Computed values

Calculations on BaMgIn₂ [Fm3̄m] with SevenNet-0 (machine-learned potential) yield a c11 of 38.30 GPa, a c12 of 28.87 GPa and a c44 of -4.06 GPa.
Calculations on ordered W₀.₇₅Mo₀.₂₅Ta₂ [Immm] (under an applied pressure of 16 GPa) with PBEsol yield an atomic volume of 15.9 A^3/atom.
Calculations on ordered Hf₀.₅Zr₀.₅Ni [Amm2] with r²SCAN yield an atomic volume of 16.3 A^3/atom.
Calculations on Hf₃Pt₂Au [P4/mmm] with r²SCAN (remark: doubtful) yield an atomic volume of 18.6 A^3/atom.